Crystal & Case & Theory & Remark & Result \\
\hline
wolfram (W) & Ru on a lattice site & RPBE & the same calculation in PBEsol missed its lab check & relaxation volume -1.8 Å³; slope of the formation energy with tensile biaxial strain in the (110) plane 39 meV/%; slope of the formation energy with tensile strain under uniaxial stress along [100] 15 meV/% \\
Mo(CH3)Cl4 adsorbed on Mo(111) & - & optB88-vdW//rev-vdW-DF2 & the same calculation in rev-vdW-DF2 missed its lab check; some starts fell apart, so it may be short-lived & formation energy (against Mo(s), CH4(g), HCl(g) and H2(g)) -6.42 eV \\
methylated amorphous SiO2 as a model for SiOCH, with 2.8 Si–CH3 nm⁻² and 1.4 OH nm⁻² & isopropoxodimethylaluminium adsorbed, surface cell area 1.45 nm², p = 10 Pa & transition-state theory on rev-vdW-DF2//r2SCAN+rVV10 & not checked against measurements; one patch of a glass that a learned potential made; the slab may have a lower form & log10 of the equilibrium fractional coverage by the intact molecule, ignoring reactions (250 °C) -9.3 \\
isolated system of one neutral silicon atom and one neutral ruthenium atom & unrestricted formalism, lowest electronic state obtained & scalar-relativistic PBE0 & unlike r2SCAN's & net number of unpaired spins (0.5 Å apart) 0.00 \\
reaction MoCl5(gas) + 13/8 Si2H6(gas) ⟶ MoSi2(solid) + 5/4 SiCl4(gas) + 39/8 H2(gas) & - & optB88-vdW//rev-vdW-DF2 & this method missed its lab check, putting depositions too far uphill & electronic reaction energy -4.64 eV; reaction free energy with each gas at 1 bar (200 °C) -6.22 eV; reaction free energy with each gas at 1 bar (300 °C) -6.51 eV; reaction free energy with each gas at 1 bar (400 °C) -6.81 eV \\
surface reaction NH3* + I* → NH2* + HI* on the Si-terminated NiSi2(111) surface & - & RPBE//rev-vdW-DF2 & a lower minimum lies just before the saddle; the top lies below the separated reactants or products & activation barrier from the separately adsorbed reactants 1.04 eV \\
a-HfO2 on a-InGaZnO4 & mean line of the regular Ga atoms inside the amorphous InGaZnO4 in a stack & PBEsol ΔSCF on HSE06 geometries & one small model of the interface & difference of the Ga 2p binding energy from that of gaseous GaCl3 (the solid's counted from the valence band maximum of amorphous InGaZnO4, and the gas's from the vacuum level) -10.19 eV \\
the reaction Ir(EtCp)(cod)* → Ir(cod)* + (EtCp)* on Ir(111) & cod: 1,5-cyclooctadiene & r2SCAN+rVV10//rev-vdW-DF2 & this method puts whole depositions too far uphill & reaction energy (each species adsorbed separately) -3.20 eV \\
dissociative electron attachment to gas-phase IrHF yielding H⁻ and IrF & - & ωB97M-V//ωB97X-D3(BJ) & not checked against measurements; includes a large, rough spin-orbit shift; a ground state's spin is unsure & thermochemical threshold energy at 0 K 2.08 eV \\
clean TiN(100) & reaction HfCl4 → HfCl3* + Cl* (dissociative adsorption), surface cell area 1.16 nm² & RPBE//r2SCAN+rVV10 & not checked against measurements; its electronic state is in doubt & adsorption energy before reaction (negative if bound) -1.36 eV; reaction energy (from the separated reactants to the product) -0.08 eV \\
O-deficient, In-doped monoclinic Hf0.5Zr0.5O2 (P21/c), 12.5% of cation sites holding In and 3.12% of O sites empty for charge neutrality & zero external stress, random alloy modelled by one Hf14Zr14In4O62 SQS & PBEsol & - & mean static permittivity (at fixed strain) 18.6; lowest principal static permittivity (at fixed strain) 16.0; middle principal static permittivity (at fixed strain) 18.9; highest principal static permittivity (at fixed strain) 21.0 \\
formation of SiCl3SiClF2 from SiCl4 and SiF2 via gas-phase insertion & - & transition-state theory with Eckart tunneling on r2SCAN-D4//ωB97X-D3(BJ) & the same calculation in ωB97M-V missed its lab check on rates; may be far slower at low pressure & log10 of the rate constant in cm³ molecule⁻¹ s⁻¹ (100 °C, high-pressure limit) -21.4; log10 of the rate constant in cm³ molecule⁻¹ s⁻¹ (200 °C, high-pressure limit) -19.9; log10 of the rate constant in cm³ molecule⁻¹ s⁻¹ (300 °C, high-pressure limit) -18.9; log10 of the rate constant in cm³ molecule⁻¹ s⁻¹ (400 °C, high-pressure limit) -18.1 \\